{"compound": "triclinic NaGaGeSe3S", "space_group": "No. 1", "method": "DFT-HSE06", "mean atomic volume [Å3/atom]": 27}
{"compound": "Ba2In3Si", "space_group": "Amm2", "method": "PET-OMat-S (machine-learned potential)", "largest normal-mode wavenumber at the simulation cell's Brillouin-zone center [cm-1]": 205.3}
{"compound": "monoclinic K2CaZrS4", "space_group": "No. 10", "method": "DFT-HSE06", "average distance from the Ca site to its 6 nearest neighbors [angstrom]": 2.806}
{"compound": "tetragonal ordered Zr0.75Hf0.25Zn", "space_group": "No. 123", "method": "MACE-MPA-0 (machine-learned potential)", "frequency of the lowest Γ-point optical mode (negative values denote imaginary frequencies) [cm-1]": 68.47}
{"compound": "orthorhombic TaNb2", "space_group": "No. 63", "method": "HSEsol+SOC", "DOS within ~0.2 eV of EF [states/eV per atom]": 1.156}
{"compound": "tetragonal HfRhAu2", "space_group": "No. 123", "method": "BEEF-vdW", "bulk elastic modulus [GPa]": 161}
{"compound": "orthorhombic GaAl2BP4", "space_group": "No. 38", "method": "DFT-HSE06", "unit-cell parameter a [angstrom]": 3.689, "unit-cell edge length b [angstrom]": 7.411, "lattice parameter c [angstrom]": 10.61, "mass density [g/cc]": 2.959, "average distance from each atom to its closest neighbor [angstrom]": 2.180, "average distance d_avg from Al to the 4 nearest atoms [angstrom]": 2.346}
{"compound": "trigonal CuGaSe2 (copper gallium diselenide)", "space_group": "No. 156", "measured": "CuGaSe2 (I-42d): formation enthalpy -316.6 kJ/mol, or -0.8203 eV/atom", "method": "DFT-r2SCAN", "heat of formation [eV per atom]": -0.5}
{"compound": "cubic ordered CsSr0.5Ca0.5Cl3", "space_group": "No. 225", "method": "DFT-r2SCAN", "mean atomic volume [Å3/atom]": 34}
{"compound": "orthorhombic Hf2NbAlC4", "space_group": "No. 47", "method": "SevenNet-l3i5 (machine-learned potential)", "Hill shear modulus [GPa]": 143.2, "Young's modulus (Voigt–Reuss–Hill average) [GPa]": 355.5, "Poisson's ratio from the Hill-averaged bulk and shear moduli": 0.242, "longitudinal wave velocity of the polycrystalline aggregate [km s⁻¹]": 6.732, "S-wave velocity of the polycrystalline material [km s⁻¹]": 3.928, "elastic-constant Debye temperature TD [K]": 570.7}
{"compound": "tetragonal WPtRu", "space_group": "No. 129", "method": "PET-OMat-S (machine-learned potential)", "mean atomic volume [Å3/atom]": 15}
{"compound": "rock salt cadmium selenide", "system": "+1% biaxial strain in the (001) plane", "measured": "unstrained CdSe (P63mc): band gap 1.7 eV (300 K)", "method": "optB86b-vdW", "computed band-gap energy [eV]": 0.0}
{"compound": "Ni2AgSn2", "space_group": "P3m1", "method": "DFT-PBEsol", "ab-plane ρ × λ [10⁻¹⁶ Ω m²]": 12.08, "product of resistivity and electron mean free path along the c direction [10⁻¹⁶ Ω m²]": 21.05, "Poisson's ratio from the Hill-averaged bulk and shear moduli": 0.324, "longitudinal wave velocity of the polycrystalline aggregate [km s⁻¹]": 4.558, "S-wave velocity of the polycrystalline material [km s⁻¹]": 2.327, "elastic-constant Debye temperature TD [K]": 304.1}
{"compound": "ZnI2", "space_group": "P-3m1", "measured": "ZnI2 (I41/acd): band gap 4.75 eV", "method": "DD-r2SCANH", "computed direct gap Eg,dir [eV]": 3.961}
{"compound": "Na2Cu2ZrO4", "space_group": "C2/m", "method": "DFT-PBEsol", "frequency of the lowest Γ-point optical mode (negative values denote imaginary frequencies) [cm-1]": 65.91}
{"compound": "half-Heusler ZrNiGe", "space_group": "No. 216", "system": "+3% biaxial strain in the (001) plane, other dimensions held", "method": "MS2", "computed band-gap energy [eV]": 0.5}